Relaxed structures from a DFT study of an adlayer of Cp on Al/Cu-terminated θ-CuAl2(101)

They can include metastable forms and reference structures, such as a clean host or a free molecule. Learned potentials proposed many of the starting structures, and made any amorphous part.

A slab (Al48C25Cu24H25), relaxed in rev-vdW-DF2 with the first 30 atoms held:
122
Lattice="12.0884 0 0 -3.0221 11.6434 0 0 0 25" pbc="T T F"
Al 3.979 2.763 6
Al 10.023 2.763 6
Al 0.957 6.644 6
Al 7.001 6.644 6
Al -2.065 10.525 6
Al 3.979 10.525 6
Cu 0 1.254 6.348
Cu 6.044 1.254 6.348
Cu 3.022 5.135 6.348
Cu 9.066 5.135 6.348
Cu 0 9.016 6.348
Cu 6.044 9.016 6.348
Al 0.957 3.626 6.696
Al 7.001 3.626 6.696
Al 3.979 7.507 6.696
Al 10.023 7.507 6.696
Al 0.957 11.388 6.696
Al 7.001 11.388 6.696
Al 2.065 1.235 7.896
Al 8.11 1.235 7.896
Al -0.957 5.116 7.896
Al 5.088 5.116 7.896
Al 2.065 8.997 7.896
Al 8.11 8.997 7.896
Cu 3.022 3.607 8.244
Cu 9.066 3.607 8.244
Cu 0 7.488 8.244
Cu 6.044 7.488 8.244
Cu 3.022 11.369 8.244
Cu 9.066 11.369 8.244
Al 5.016 2.042 8.575
Al 11.12 2.111 8.595
Al 2.026 5.957 8.608
Al 8.078 5.965 8.605
Al 5.101 9.85 8.597
Al -1.004 9.851 8.567
Al 6.974 3.594 9.64
Al 3.996 7.461 9.71
Al 10.007 7.51 9.719
Al 7.017 11.394 9.717
Al 0.986 3.606 9.796
Al 0.955 11.32 9.759
Cu 8.976 2.086 10.15
Cu 2.993 9.79 10.052
Cu 2.953 2.016 10.197
Cu -0.055 5.931 10.217
Cu 5.976 5.92 10.191
Cu 8.99 9.812 10.185
Al 6.967 0.484 10.437
Al 0.985 8.229 10.435
Al 0.994 0.407 10.515
Al 3.926 4.35 10.541
Al 10.006 4.376 10.478
Al 6.981 8.218 10.493
Al 5.062 1.975 11.496
Al 11.078 1.974 11.472
Al -0.95 9.71 11.484
Al 8.055 5.838 11.603
Al 4.943 9.739 11.606
Al 2.004 5.931 11.652
Cu 8.985 0.417 11.904
Cu 6.048 4.229 11.934
Cu 3.022 8.183 11.918
Cu 3.117 0.329 12.106
Cu 0.005 4.269 12.053
Cu 9.012 8.177 12.059
Al 7.521 10.235 12.223
Al 1.549 2.356 12.296
Al 7.672 2.529 12.33
Al 4.642 6.442 12.317
Al -1.392 6.457 12.26
Al 1.717 10.175 12.269
H 9.099 0.582 13.854
C 8.361 1.396 14.018
H 6.343 7.081 13.97
H -2.02 9.437 13.97
H 4.344 1.548 14.076
H 8.466 11.466 14.15
C -0.072 4.766 14.244
C 5.396 6.589 14.242
C 8.085 10.44 14.235
C 3.31 1.251 14.258
C 2.197 2.216 14.319
H 9.789 3.126 14.324
H 2.154 5.102 14.341
C 1.146 5.508 14.297
C 9.024 9.31 14.253
H 6.086 4.429 14.371
C -1.15 5.715 14.357
C 0.84 6.874 14.424
H 6.511 0.211 14.524
H 2.449 3.272 14.462
H -0.178 3.709 14.469
C -0.555 7.016 14.472
H 1.566 7.682 14.459
C 8.835 2.666 14.572
H 9.904 5.456 14.59
C 7.111 1.105 14.696
C 5.392 5.2 14.706
H -1.085 7.94 14.674
C 2.919 0.107 14.965
H 4.196 8.343 15.011
C 1.186 1.579 15.141
C 4.421 7.28 15.075
C 8.496 8.339 15.118
H 0.507 10.857 15.106
C 7.03 10.09 15.152
H 0.224 2.009 15.421
H 8.939 7.373 15.351
H 6.17 10.713 15.396
C 1.62 0.313 15.497
C 7.902 3.098 15.505
C 6.844 2.141 15.577
C 4.427 5.07 15.686
C 7.28 8.822 15.659
C 3.84 6.359 15.922
H 7.945 4.029 16.069
H -1.969 11.23 16.077
H 5.957 2.231 16.203
H 4.164 4.15 16.208
H 6.633 8.271 16.338
H 3.047 6.563 16.641

A slab (Al48C25Cu24H25), relaxed in rev-vdW-DF2 with the first 30 atoms held:
122
Lattice="12.0884 0 0 -3.0221 11.6434 0 0 0 25" pbc="T T F"
Al 3.979 2.763 6
Al 10.023 2.763 6
Al 0.957 6.644 6
Al 7.001 6.644 6
Al -2.065 10.525 6
Al 3.979 10.525 6
Cu 0 1.254 6.348
Cu 6.044 1.254 6.348
Cu 3.022 5.135 6.348
Cu 9.066 5.135 6.348
Cu 0 9.016 6.348
Cu 6.044 9.016 6.348
Al 0.957 3.626 6.696
Al 7.001 3.626 6.696
Al 3.979 7.507 6.696
Al 10.023 7.507 6.696
Al 0.957 11.388 6.696
Al 7.001 11.388 6.696
Al 2.065 1.235 7.896
Al 8.11 1.235 7.896
Al -0.957 5.116 7.896
Al 5.088 5.116 7.896
Al 2.065 8.997 7.896
Al 8.11 8.997 7.896
Cu 3.022 3.607 8.244
Cu 9.066 3.607 8.244
Cu 0 7.488 8.244
Cu 6.044 7.488 8.244
Cu 3.022 11.369 8.244
Cu 9.066 11.369 8.244
Al 5.013 2.039 8.572
Al 11.118 2.112 8.594
Al 2.026 5.958 8.608
Al 8.077 5.965 8.606
Al -1.005 9.85 8.569
Al 5.102 9.849 8.598
Al 6.973 3.59 9.632
Al 3.997 7.459 9.712
Al 10.005 7.511 9.72
Al 7.017 11.393 9.718
Al 0.984 3.606 9.795
Al 0.956 11.32 9.759
Cu 2.994 9.789 10.05
Cu 2.953 2.016 10.197
Cu 8.974 2.085 10.151
Cu -0.059 5.931 10.216
Cu 5.973 5.92 10.191
Cu 8.99 9.812 10.188
Al 6.968 0.486 10.438
Al 0.983 8.232 10.435
Al 0.996 0.405 10.515
Al 3.922 4.345 10.543
Al 9.999 4.379 10.478
Al 6.979 8.216 10.494
Al 5.068 1.974 11.498
Al 11.076 1.97 11.469
Al -0.949 9.713 11.49
Al 8.048 5.836 11.613
Al 4.941 9.737 11.607
Al 1.993 5.93 11.65
Cu 8.981 0.417 11.906
Cu 6.052 4.224 11.919
Cu 3.022 8.18 11.915
Cu 3.125 0.332 12.108
Cu -0.005 4.266 12.05
Cu 9.005 8.175 12.063
Al 7.515 10.232 12.225
Al 1.544 2.355 12.291
Al 7.69 2.548 12.344
Al 4.62 6.415 12.323
Al -1.392 6.461 12.259
Al 1.727 10.181 12.266
H 9.099 0.565 13.861
C 8.374 1.387 14.028
H 6.29 6.961 14.02
H -2.046 9.415 13.977
H 4.341 1.648 14.073
C -0.051 4.753 14.243
C 8.995 9.283 14.246
C 8.061 10.416 14.247
H 8.444 11.442 14.179
C 3.32 1.309 14.254
C 2.167 2.223 14.318
H 9.82 3.11 14.276
H 2.167 5.142 14.326
C 1.15 5.526 14.281
C 5.31 6.524 14.27
C -1.151 5.674 14.358
C 0.811 6.884 14.4
H 1.516 7.711 14.427
C 8.858 2.672 14.535
H 2.369 3.286 14.487
H -0.129 3.696 14.479
H 5.877 4.332 14.451
C -0.59 6.991 14.455
H 6.514 0.238 14.567
H 9.909 5.393 14.584
C 7.124 1.13 14.712
H -1.14 7.9 14.668
C 5.245 5.153 14.788
C 2.971 0.137 14.937
H 4.198 8.359 14.991
C 1.173 1.529 15.116
C 4.374 7.289 15.091
C 8.458 8.295 15.089
C 7 10.052 15.15
H 0.595 10.913 15.074
H 8.894 7.322 15.303
H 0.191 1.915 15.391
H 6.141 10.673 15.403
C 1.656 0.278 15.457
C 7.926 3.143 15.454
C 6.865 2.197 15.561
C 7.242 8.772 15.633
C 4.294 5.106 15.785
H 7.972 4.095 15.982
C 3.767 6.431 15.979
H -1.905 11.162 16.02
H 5.979 2.316 16.182
H 3.994 4.22 16.345
H 6.589 8.211 16.298
H 2.996 6.697 16.701

A slab (Al48C30Cu24H30), relaxed in rev-vdW-DF2 with the first 30 atoms held:
132
Lattice="12.0884 0 0 -3.0221 11.6434 0 0 0 25" pbc="T T F"
Al 3.979 2.763 6
Al 10.023 2.763 6
Al 0.957 6.644 6
Al 7.001 6.644 6
Al -2.065 10.525 6
Al 3.979 10.525 6
Cu 0 1.254 6.348
Cu 6.044 1.254 6.348
Cu 3.022 5.135 6.348
Cu 9.066 5.135 6.348
Cu 0 9.016 6.348
Cu 6.044 9.016 6.348
Al 0.957 3.626 6.696
Al 7.001 3.626 6.696
Al 3.979 7.507 6.696
Al 10.023 7.507 6.696
Al 0.957 11.388 6.696
Al 7.001 11.388 6.696
Al 2.065 1.235 7.896
Al 8.11 1.235 7.896
Al -0.957 5.116 7.896
Al 5.088 5.116 7.896
Al 2.065 8.997 7.896
Al 8.11 8.997 7.896
Cu 3.022 3.607 8.244
Cu 9.066 3.607 8.244
Cu 0 7.488 8.244
Cu 6.044 7.488 8.244
Cu 3.022 11.369 8.244
Cu 9.066 11.369 8.244
Al 5.044 2.086 8.564
Al 11.107 2.09 8.582
Al 2.04 5.971 8.583
Al 8.066 5.967 8.564
Al -1 9.848 8.564
Al 5.063 9.852 8.583
Al 0.963 3.612 9.723
Al 6.979 3.611 9.707
Al 3.985 7.493 9.723
Al 10.001 7.492 9.708
Al 0.935 11.373 9.707
Al 7.007 11.375 9.723
Cu 2.94 2.038 10.166
Cu 8.995 2.056 10.152
Cu -0.07 5.937 10.152
Cu 5.962 5.919 10.166
Cu 2.952 9.818 10.152
Cu 8.984 9.8 10.166
Al 7.019 0.446 10.468
Al 0.942 0.452 10.473
Al 3.964 4.334 10.473
Al 10.042 4.328 10.468
Al 0.976 8.208 10.468
Al 6.986 8.214 10.473
Al 5.053 1.963 11.439
Al 8.075 5.845 11.439
Al -0.99 9.726 11.438
Al 11.079 1.986 11.524
Al 2.013 5.867 11.526
Al 5.034 9.748 11.525
Cu 2.979 0.366 12.007
Cu 9.086 0.418 11.976
Cu 6.001 4.247 12.006
Cu 0.021 4.298 11.976
Cu 9.024 8.129 12.007
Cu 3.043 8.179 11.976
Al 1.567 2.45 12.26
Al 7.633 2.469 12.252
Al -1.433 6.35 12.252
Al 4.592 6.334 12.26
Al 1.59 10.231 12.252
Al 7.61 10.213 12.258
H 3.93 0.912 13.906
H 6.951 4.793 13.903
H -2.107 8.685 13.904
H -0.492 3.846 13.989
H 2.536 7.731 13.986
H 5.553 11.613 13.986
C 8.784 1.038 14.106
C -0.279 4.914 14.107
C 2.745 8.799 14.106
C 2.878 1.051 14.171
H 2.929 3.278 14.162
C 5.9 4.937 14.168
H 5.959 7.164 14.16
C 8.929 8.822 14.171
H 8.972 11.049 14.155
C 2.294 2.393 14.289
C 5.322 6.28 14.289
C 8.34 10.162 14.284
C 7.711 1.986 14.389
C -1.349 5.866 14.388
C 1.672 9.748 14.388
H 6.672 1.658 14.471
H 9.7 5.54 14.472
H 0.634 9.419 14.471
H 10.959 1.127 14.611
H 1.897 4.998 14.608
H 4.921 8.889 14.608
C 9.972 1.576 14.654
C 0.911 5.45 14.651
C 3.934 9.337 14.652
C 2.159 0.204 15.036
C 5.177 4.091 15.032
C 8.213 7.975 15.039
H 5.335 3.024 15.17
C 8.292 3.031 15.174
C -0.764 6.912 15.169
H 8.379 6.91 15.182
H -0.701 10.782 15.177
C 2.254 10.793 15.173
C 1.279 2.293 15.295
C 9.659 2.781 15.307
C 4.308 6.184 15.296
C 0.603 6.658 15.302
C 7.326 10.062 15.292
C 3.621 10.543 15.306
H 7.753 3.858 15.628
H -1.299 7.742 15.622
H 1.716 11.62 15.627
C 1.187 0.967 15.713
H 0.682 3.117 15.673
C 4.21 4.857 15.712
H 3.716 7.011 15.677
C 7.239 8.736 15.714
H 6.726 10.885 15.668
H 1.306 7.287 15.842
H 4.322 11.173 15.849
H 10.36 3.411 15.851
H 0.474 0.577 16.439
H 3.497 4.47 16.44
H 6.528 8.346 16.442

A slab (Al48C30Cu24H30), relaxed in rev-vdW-DF2 with the first 30 atoms held:
132
Lattice="12.0884 0 0 -3.0221 11.6434 0 0 0 25" pbc="T T F"
Al 3.979 2.763 6
Al 10.023 2.763 6
Al 0.957 6.644 6
Al 7.001 6.644 6
Al -2.065 10.525 6
Al 3.979 10.525 6
Cu 0 1.254 6.348
Cu 6.044 1.254 6.348
Cu 3.022 5.135 6.348
Cu 9.066 5.135 6.348
Cu 0 9.016 6.348
Cu 6.044 9.016 6.348
Al 0.957 3.626 6.696
Al 7.001 3.626 6.696
Al 3.979 7.507 6.696
Al 10.023 7.507 6.696
Al 0.957 11.388 6.696
Al 7.001 11.388 6.696
Al 2.065 1.235 7.896
Al 8.11 1.235 7.896
Al -0.957 5.116 7.896
Al 5.088 5.116 7.896
Al 2.065 8.997 7.896
Al 8.11 8.997 7.896
Cu 3.022 3.607 8.244
Cu 9.066 3.607 8.244
Cu 0 7.488 8.244
Cu 6.044 7.488 8.244
Cu 3.022 11.369 8.244
Cu 9.066 11.369 8.244
Al 5.044 2.078 8.601
Al 11.117 2.087 8.608
Al 2.017 5.955 8.607
Al 8.069 5.971 8.593
Al -1.025 9.815 8.6
Al 5.021 9.824 8.576
Al 0.942 11.342 9.626
Al 7.014 3.587 9.661
Al 3.979 7.483 9.665
Al 9.999 7.49 9.729
Al 6.977 11.312 9.662
Al 0.968 3.602 9.757
Cu 2.965 2.048 10.159
Cu 9.007 2.044 10.157
Cu -0.049 5.925 10.226
Cu 5.936 5.944 10.162
Cu 8.989 9.781 10.177
Cu 2.921 9.855 10.169
Al 0.987 0.441 10.412
Al 6.982 0.5 10.505
Al 10.038 4.329 10.458
Al 0.925 8.257 10.501
Al 6.962 8.273 10.479
Al 3.852 4.393 10.562
Al 8.034 5.817 11.5
Al 5.058 9.775 11.52
Al 5.015 1.948 11.595
Al 11.06 1.925 11.564
Al -1.037 9.703 11.633
Al 1.954 5.944 11.733
Cu 6.005 4.229 11.835
Cu 3.06 0.309 11.852
Cu 9.09 0.359 11.907
Cu 3.058 8.182 11.86
Cu -0.005 4.192 12.016
Cu 8.922 8.191 12.11
Al -1.459 6.422 12.182
Al 1.608 2.376 12.268
Al 7.717 2.561 12.321
Al 4.657 6.432 12.347
Al 8.168 10.786 12.295
Al 1.701 10.362 12.399
H 6.667 8.954 13.648
H 2.162 0.514 13.851
C 7.672 9.147 14.013
C 2 1.579 14.145
C -0.368 4.673 14.147
C 1.032 4.9 14.144
H 6.427 6.466 14.089
C -1.013 5.968 14.218
C 1.26 6.311 14.188
H 1.814 4.158 14.302
C 5.353 6.499 14.319
H 2.231 6.775 14.339
C 0.024 6.958 14.252
H -0.131 8.029 14.29
H 2.447 8.777 14.256
H 4.171 10.812 14.26
H 6.686 2.033 14.397
C 7.733 2.381 14.391
H -0.865 3.737 14.394
C 2.131 9.825 14.353
C 8.184 10.45 14.421
H 4.176 2.087 14.542
H 8.373 7.101 14.488
C 8.582 8.168 14.471
H 10.072 6.09 14.624
H 7.532 11.301 14.628
H 4.938 4.301 14.742
C 3.187 10.781 14.725
H -0.171 1.454 14.817
H 7.413 4.586 14.842
H 5.094 8.706 14.843
H 8.715 0.394 14.851
C 3.144 2.136 14.886
C 8.711 1.47 14.996
C 8.007 3.689 15.005
C 4.745 5.341 14.996
C 4.832 7.67 15.036
C 0.848 1.755 15.052
C 9.607 8.831 15.211
C 9.384 10.195 15.167
H 0.071 9.606 15.309
C 1.026 10.117 15.277
H -2.098 10.963 15.642
C 2.723 11.577 15.746
C 9.519 2.186 15.846
H -1.68 8.333 15.752
C 9.082 3.56 15.85
C 3.902 5.806 15.977
C 3.959 7.242 16.004
C 2.703 2.599 16.096
C 1.39 11.16 16.087
H 6.297 0.734 16.236
C 1.278 2.375 16.194
H 10.328 1.783 16.454
H 9.523 4.353 16.454
H 3.267 5.199 16.617
H 3.388 7.886 16.673
H 3.325 3.036 16.875
H 0.768 11.617 16.854
H 0.654 2.675 17.036

A slab (Al48C30Cu24H30), relaxed in rev-vdW-DF2 with the first 30 atoms held:
132
Lattice="12.0884 0 0 -3.0221 11.6434 0 0 0 25" pbc="T T F"
Al 3.979 2.763 6
Al 10.023 2.763 6
Al 0.957 6.644 6
Al 7.001 6.644 6
Al -2.065 10.525 6
Al 3.979 10.525 6
Cu 0 1.254 6.348
Cu 6.044 1.254 6.348
Cu 3.022 5.135 6.348
Cu 9.066 5.135 6.348
Cu 0 9.016 6.348
Cu 6.044 9.016 6.348
Al 0.957 3.626 6.696
Al 7.001 3.626 6.696
Al 3.979 7.507 6.696
Al 10.023 7.507 6.696
Al 0.957 11.388 6.696
Al 7.001 11.388 6.696
Al 2.065 1.235 7.896
Al 8.11 1.235 7.896
Al -0.957 5.116 7.896
Al 5.088 5.116 7.896
Al 2.065 8.997 7.896
Al 8.11 8.997 7.896
Cu 3.022 3.607 8.244
Cu 9.066 3.607 8.244
Cu 0 7.488 8.244
Cu 6.044 7.488 8.244
Cu 3.022 11.369 8.244
Cu 9.066 11.369 8.244
Al 5.051 2.09 8.596
Al 11.087 2.075 8.606
Al 2.003 5.945 8.575
Al 8.045 5.937 8.6
Al -0.997 9.841 8.599
Al 5.077 9.852 8.611
Al 10.011 7.462 9.629
Al 0.96 3.602 9.663
Al 6.981 3.61 9.727
Al 3.958 7.433 9.661
Al 0.971 11.348 9.661
Al 7.017 11.366 9.758
Cu 9.028 2.047 10.223
Cu 2.925 2.063 10.158
Cu 5.974 5.903 10.178
Cu -0.093 5.978 10.167
Cu 2.972 9.809 10.156
Cu 9.017 9.813 10.157
Al 7.035 8.212 10.415
Al 7.021 0.454 10.461
Al 3.951 4.39 10.482
Al 9.998 4.38 10.503
Al 0.948 8.268 10.507
Al 0.838 0.516 10.566
Al 5.024 1.944 11.508
Al 2.048 5.896 11.517
Al 8.04 5.831 11.633
Al -1.014 9.718 11.591
Al 5.026 9.697 11.573
Al 11.037 2.067 11.732
Cu 2.992 0.354 11.837
Cu 0.044 4.308 11.856
Cu 3.055 8.125 11.906
Cu 9.11 8.078 11.854
Cu 9.067 0.322 12.021
Cu 5.915 4.317 12.112
Al 7.632 2.56 12.181
Al 1.667 2.577 12.339
Al 5.156 6.911 12.292
Al 7.674 10.163 12.264
Al 1.709 10.354 12.319
Al -1.293 6.505 12.398
H 3.673 5.137 13.695
H 8.256 8.31 13.847
C 4.687 5.324 14.037
C 10.157 1.056 14.146
H 3.444 2.652 14.061
C 8.101 9.378 14.136
C 8.755 0.838 14.153
C 8.119 2.139 14.215
C 10.395 2.465 14.179
C 9.163 3.122 14.239
H 1.202 6.977 14.225
H 10.934 0.309 14.3
C 2.373 2.669 14.306
H -0.72 2.922 14.33
H 9.018 4.195 14.265
H -0.514 4.937 14.253
C -0.835 5.985 14.35
C 5.218 6.62 14.432
H 0.698 9.857 14.409
C 1.747 10.199 14.39
H 5.233 11.552 14.413
H 5.386 3.271 14.496
C 5.604 4.336 14.468
H -1.802 9.878 14.498
H 7.121 2.274 14.629
H 4.584 7.485 14.632
H 1.999 0.465 14.739
C 0.225 6.945 14.706
H 4.462 0.765 14.833
H 2.082 4.873 14.827
H 5.943 9.262 14.846
H 2.722 8.208 14.855
C 9.261 9.929 14.859
C 1.793 1.503 14.993
C 1.842 3.832 15.027
C 2.723 9.286 14.997
C 2.029 11.508 14.998
C 6.435 6.359 15.144
C 6.966 9.557 15.064
C 6.651 4.992 15.181
C 10.166 6.27 15.297
H 9.216 5.75 15.35
H 7.059 7.121 15.605
H 7.46 4.489 15.704
C -0.222 7.736 15.737
C 3.534 10 15.844
C 3.103 11.377 15.844
C 0.954 1.956 15.984
C 0.989 3.393 16.007
C -1.548 7.313 16.102
C 8.843 10.389 16.078
H 0.336 8.535 16.222
C 7.419 10.171 16.2
H 6.569 0.527 16.445
H 4.341 9.595 16.453
H 0.336 1.341 16.633
H 0.415 4.03 16.68
H -2.607 10.82 16.848
H 9.932 7.766 16.883
H 6.809 10.469 17.053

A slab (Al48C30Cu24H30), relaxed in rev-vdW-DF2 with the first 30 atoms held:
132
Lattice="12.0884 0 0 -3.0221 11.6434 0 0 0 25" pbc="T T F"
Al 3.979 2.763 6
Al 10.023 2.763 6
Al 0.957 6.644 6
Al 7.001 6.644 6
Al -2.065 10.525 6
Al 3.979 10.525 6
Cu 0 1.254 6.348
Cu 6.044 1.254 6.348
Cu 3.022 5.135 6.348
Cu 9.066 5.135 6.348
Cu 0 9.016 6.348
Cu 6.044 9.016 6.348
Al 0.957 3.626 6.696
Al 7.001 3.626 6.696
Al 3.979 7.507 6.696
Al 10.023 7.507 6.696
Al 0.957 11.388 6.696
Al 7.001 11.388 6.696
Al 2.065 1.235 7.896
Al 8.11 1.235 7.896
Al -0.957 5.116 7.896
Al 5.088 5.116 7.896
Al 2.065 8.997 7.896
Al 8.11 8.997 7.896
Cu 3.022 3.607 8.244
Cu 9.066 3.607 8.244
Cu 0 7.488 8.244
Cu 6.044 7.488 8.244
Cu 3.022 11.369 8.244
Cu 9.066 11.369 8.244
Al 5.046 2.082 8.636
Al 11.125 2.109 8.594
Al 2.003 5.939 8.602
Al 8.046 5.947 8.576
Al -1.027 9.821 8.55
Al 5.046 9.846 8.603
Al 10.015 7.466 9.648
Al 0.932 11.317 9.618
Al 6.996 3.616 9.715
Al 3.954 7.49 9.654
Al 7.015 11.367 9.676
Al 0.988 3.591 9.815
Cu 8.997 9.806 10.144
Cu 2.959 2.04 10.21
Cu 8.973 2.074 10.165
Cu -0.046 5.914 10.216
Cu 5.929 5.953 10.179
Cu 2.947 9.849 10.187
Al 0.993 0.407 10.461
Al 6.942 0.526 10.481
Al 3.873 4.404 10.538
Al 10.031 4.353 10.459
Al 6.966 8.234 10.475
Al 0.975 8.252 10.495
Al 11.074 1.93 11.467
Al 8.071 5.858 11.483
Al -0.963 9.689 11.51
Al 5.027 9.726 11.574
Al 4.998 1.962 11.669
Al 1.984 5.933 11.695
Cu 3.092 0.273 11.89
Cu 9.029 0.366 11.864
Cu 5.976 4.271 11.924
Cu 9.047 8.142 11.894
Cu 3.029 8.192 11.932
Cu -0.01 4.229 12.062
Al -1.367 6.471 12.23
Al 7.654 2.555 12.341
Al 4.703 6.545 12.349
Al 7.645 10.247 12.264
Al 1.512 2.299 12.363
Al 1.937 10.568 12.507
H 9.409 3.568 13.515
H 8.637 11.588 13.935
H 6.08 4.815 13.961
H 6.985 7.399 14.048
H 4.246 11.108 14.026
H 2.105 0.616 14.052
H 9.737 0.974 14.143
C 8.686 2.983 14.108
C 5.457 5.709 14.123
H -1.511 9.846 14.12
C -0.499 4.651 14.238
C 0.862 5.068 14.24
H 3.018 8.724 14.242
C 8.422 10.534 14.169
C 1.874 1.671 14.318
C -1.313 5.835 14.322
C 0.9 6.484 14.307
H 4.008 2.454 14.44
H 1.712 4.4 14.361
C -0.419 6.958 14.356
C 6.02 7.03 14.398
H 1.799 7.086 14.359
C 2.514 9.684 14.388
C 3.23 10.952 14.388
H -0.839 3.647 14.473
H -0.731 7.991 14.452
C -2.507 9.714 14.544
H 9.722 5.856 14.604
C 9.106 1.692 14.666
C 3.029 2.377 14.911
H 3.609 4.739 14.929
C 4.238 5.619 14.89
C 5.489 0.223 15.131
C 7.976 3.65 15.193
H 7.613 4.674 15.179
C 1.329 9.888 15.17
C 7.401 10.227 15.172
H 6.407 10.667 15.202
H 5.761 1.262 15.308
H -0.184 1.36 15.286
C 0.815 1.785 15.346
C 5.141 7.681 15.263
H 0.591 9.128 15.408
C 4.061 6.813 15.574
H 5.244 8.701 15.62
C 9.241 8.948 15.638
C 1.308 11.211 15.61
C 8.586 1.569 15.935
C 7.894 9.262 16.018
C 2.673 2.861 16.141
H 3.538 0.029 16.197
H 3.222 7.06 16.224
H 9.883 8.238 16.158
C 7.898 2.786 16.263
C 1.303 2.495 16.408
H 8.682 0.705 16.591
H 3.312 3.432 16.815
H 7.354 8.79 16.837
H 7.408 2.994 17.214
H 0.748 2.749 17.311

A slab (Al48C35Cu24H35), relaxed in rev-vdW-DF2 with the first 30 atoms held:
142
Lattice="12.0884 0 0 -3.0221 11.6434 0 0 0 25" pbc="T T F"
Al 3.979 2.763 6
Al 10.023 2.763 6
Al 0.957 6.644 6
Al 7.001 6.644 6
Al -2.065 10.525 6
Al 3.979 10.525 6
Cu 0 1.254 6.348
Cu 6.044 1.254 6.348
Cu 3.022 5.135 6.348
Cu 9.066 5.135 6.348
Cu 0 9.016 6.348
Cu 6.044 9.016 6.348
Al 0.957 3.626 6.696
Al 7.001 3.626 6.696
Al 3.979 7.507 6.696
Al 10.023 7.507 6.696
Al 0.957 11.388 6.696
Al 7.001 11.388 6.696
Al 2.065 1.235 7.896
Al 8.11 1.235 7.896
Al -0.957 5.116 7.896
Al 5.088 5.116 7.896
Al 2.065 8.997 7.896
Al 8.11 8.997 7.896
Cu 3.022 3.607 8.244
Cu 9.066 3.607 8.244
Cu 0 7.488 8.244
Cu 6.044 7.488 8.244
Cu 3.022 11.369 8.244
Cu 9.066 11.369 8.244
Al 5.012 2.061 8.594
Al 11.126 2.119 8.55
Al 2.055 5.968 8.602
Al 8.054 5.959 8.566
Al -1.045 9.791 8.584
Al 5.08 9.882 8.588
Al 6.979 3.584 9.637
Al 0.923 11.327 9.606
Al 3.991 7.526 9.693
Al 7.01 11.395 9.747
Al 0.986 3.603 9.759
Al 9.969 7.422 9.77
Cu 2.947 2.058 10.203
Cu 8.988 2.088 10.151
Cu 0.015 5.917 10.175
Cu 5.928 5.946 10.152
Cu 9.009 9.755 10.211
Cu 2.973 9.884 10.152
Al 1.024 8.297 10.437
Al 0.977 0.393 10.451
Al 6.979 0.588 10.507
Al 10.033 4.428 10.465
Al 7.025 8.197 10.526
Al 3.863 4.392 10.579
Al 11.123 2.015 11.335
Al 8.062 5.844 11.469
Al 5.08 9.82 11.474
Al 5.042 1.966 11.614
Al -0.953 9.745 11.584
Cu 6.026 4.208 11.832
Al 2.026 5.976 11.755
Cu 3.063 0.308 11.858
Cu 3.071 8.258 11.911
Cu 9.019 0.55 12.031
Cu -0.025 4.248 11.985
Al -0.8 7.029 12.175
Cu 9.097 8.096 12.157
Al 7.638 10.329 12.212
Al 1.513 2.305 12.342
Al 4.713 6.504 12.306
Al 8.055 2.954 12.44
Al 1.943 10.646 12.357
H 10.483 1.722 13.732
H 4.099 11.234 13.826
C 10.023 0.746 13.919
H 8.453 4.681 13.943
H 8.106 8.602 13.937
H 2.236 0.615 13.974
H 6.498 6.009 14.007
H 3.109 8.801 14.042
C 0.199 4.504 14.087
C -0.78 5.525 14.092
C -0.112 6.797 14.143
C 7.868 11.202 14.148
H 8.954 11.303 14.072
H 4.074 2.529 14.225
C 1.486 5.15 14.155
H 10.239 5.397 14.198
C 5.513 6.444 14.218
C 1.292 6.53 14.209
C 2.491 9.696 14.19
C 3.118 11.01 14.237
C 1.978 1.655 14.289
H 2.432 4.634 14.281
C 9.068 8.197 14.301
H 6.022 8.656 14.293
H 0.03 3.476 14.399
C 8.332 3.688 14.419
H 2.073 7.256 14.389
H 6.068 3.603 14.53
H -0.601 7.705 14.506
H -1.687 10.042 14.475
C 5.462 7.825 14.711
C 8.938 0.631 14.822
C 3.16 2.383 14.801
H 8.108 1.326 14.911
C -2.098 9.144 14.935
C 1.344 9.768 15.048
C 5.376 0.172 15.09
C 7.011 3.498 15.058
H 4.442 4.631 15.055
C 4.614 5.699 15.104
H 8.124 6.35 15.237
H 5.59 1.21 15.325
C 8.839 7.165 15.313
H 0.659 8.958 15.262
C 7.275 10.504 15.257
C 1.034 1.669 15.432
H 0.064 1.182 15.463
C 9.287 3.458 15.519
H 10.366 3.547 15.456
C 1.267 11.054 15.58
C 6.082 11.124 15.608
H 7.683 9.623 15.746
C 4.579 7.885 15.762
C 4.05 6.569 16.002
C 2.917 2.807 16.078
C -1.798 8.694 16.201
H 0.479 11.428 16.234
H 4.296 8.78 16.313
C 7.184 3.154 16.371
C 9.569 7.471 16.438
H 5.388 10.786 16.374
C 1.601 2.361 16.468
C 8.597 3.147 16.66
H 3.593 3.384 16.709
H 3.313 6.315 16.764
H -1.12 9.175 16.907
H 6.393 2.921 17.083
H 1.138 2.543 17.438
H 9.583 6.893 17.361
H 9.042 2.912 17.626
